Ziman's formula (on r²SCAN's electron-phonon coupling, with PBEsol's spin-orbit correction) predicts that Sc<sub>2</sub>TlC (R-3m) (spin-orbit: if heavy) has a temperature coefficient of the phonon-limited resistivity at room temperature (r2SCAN, with any spin-orbit correction) of 0.370 % per K.

Ziman's formula (on r²SCAN's electron-phonon coupling, with PBEsol's spin-orbit correction) gives Ta<sub>3</sub>C<sub>2</sub>N (R-3m) (spin-orbit: if heavy) a temperature coefficient of the phonon-limited resistivity at room temperature (r2SCAN, with any spin-orbit correction) of 0.415 % per K.

Ziman's formula (on r²SCAN's electron-phonon coupling, with PBEsol's spin-orbit correction) predicts that HfTe<sub>4</sub> (P4/mcc) has a temperature coefficient of the phonon-limited resistivity at room temperature (r2SCAN, with any spin-orbit correction) of 0.344 % per K.

Ziman's formula (on r²SCAN's electron-phonon coupling, with PBEsol's spin-orbit correction) gives Ir2SnSb (Pmc21) a temperature coefficient of the phonon-limited resistivity at room temperature (r2SCAN, with any spin-orbit correction) of 0.348 % per K.

Ziman's formula (on r²SCAN's electron-phonon coupling, with PBEsol's spin-orbit correction) gives Ni<sub>2</sub>PtSn<sub>4</sub> (R-3m) (spin-orbit: if heavy) a temperature coefficient of the phonon-limited resistivity at room temperature (r2SCAN, with any spin-orbit correction) of 0.353 % per K.

Ziman's formula (on r²SCAN's electron-phonon coupling, with PBEsol's spin-orbit correction) gives ordered Ta<sub>3</sub>Ga<sub>0.5</sub>Al<sub>1.5</sub> (Amm2) (spin-orbit: if heavy) a temperature coefficient of the phonon-limited resistivity at room temperature (r2SCAN, with any spin-orbit correction) of 0.365 % per K.

Ziman's formula (on r²SCAN's electron-phonon coupling, with PBEsol's spin-orbit correction) predicts that ScTeSe4 (C2/m) has a temperature coefficient of the phonon-limited resistivity at room temperature (r2SCAN, with any spin-orbit correction) of 0.349 % per K.

Ziman's formula (on r²SCAN's electron-phonon coupling, with PBEsol's spin-orbit correction) predicts that Pd<sub>2</sub>AgHg (I4/mmm) (spin-orbit: if heavy) has a temperature coefficient of the phonon-limited resistivity at room temperature (r2SCAN, with any spin-orbit correction) of 0.347 % per K.

Ziman's formula (on r²SCAN's electron-phonon coupling, with PBEsol's spin-orbit correction) predicts that Hf<sub>3</sub>B<sub>4</sub>Se (P-6m2) (spin-orbit: if heavy) has a temperature coefficient of the phonon-limited resistivity at room temperature (r2SCAN, with any spin-orbit correction) of 0.446 % per K.

Ziman's formula (on r²SCAN's electron-phonon coupling, with PBEsol's spin-orbit correction) predicts that Li<sub>3</sub>Pt<sub>4</sub>Ge (I4/mmm) (spin-orbit: if heavy) has a temperature coefficient of the phonon-limited resistivity at room temperature (r2SCAN, with any spin-orbit correction) of 0.368 % per K.

Ziman's formula (on r²SCAN's electron-phonon coupling, with PBEsol's spin-orbit correction) predicts that Hf<sub>4</sub>B<sub>2</sub>BiS (P-6m2) (spin-orbit: if heavy) has a temperature coefficient of the phonon-limited resistivity at room temperature (r2SCAN, with any spin-orbit correction) of 0.384 % per K.

Ziman's formula (on r²SCAN's electron-phonon coupling, with PBEsol's spin-orbit correction) gives Sc<sub>2</sub>PbC (R-3m) (spin-orbit: if heavy) a temperature coefficient of the phonon-limited resistivity at room temperature (r2SCAN, with any spin-orbit correction) of 0.370 % per K.